Simulation summary

Calculations on CaBi2S4 (space group R-3m, no. 166) with a calculation of effective masses (r2SCAN on HSE06+D3's structure, without spin-orbit coupling) (remark: or more) yield an electron mass in the heaviest direction of 50 mₑ.

With r²SCAN, we obtain for Ba3Y2O6 (space group I4/mmm, no. 139) (remark: or more) an electron mass in the heaviest direction of 50 mₑ and a hole mass in the heaviest direction of 50 mₑ.